First-principles data

According to r2SCAN+D3(BJ), MoReSe4 [Cm] has a mean Se-site bond distance (CN = 3) of 2.528 angstrom.

At the rev-vdW-DF2 level, ordered Sn₀.₂₅Ge₀.₇₅Se [Pm] shows a mean Se-site bond distance (CN = 3) of 2.658 angstrom.

At the rev-vdW-DF2 level, ReWSe₄ [P2₁/m] shows a mean Se-site bond distance (CN = 3) of 2.566 angstrom.

At the PBE+D3(BJ) level, WMoSe4 [P21/m] shows a mean Se-site bond distance (CN = 3) of 2.566 angstrom.

According to PBE+D3(BJ), NbSnSe4 [P2/m] has a mean Se-site bond distance (CN = 3) of 2.682 angstrom.

According to r2SCAN, Mo₂AlCuSe₈ [P2] has a mean Se-site bond distance (CN = 3) of 2.526 angstrom.

According to r2SCAN+D3(BJ), TaPtSe4 [P2/m] has a mean Se-site bond distance (CN = 3) of 2.565 angstrom.

According to rev-vdW-DF2, Sn₂SeH₂ [C2/m] has a mean Se-site bond distance (CN = 3) of 2.812 angstrom.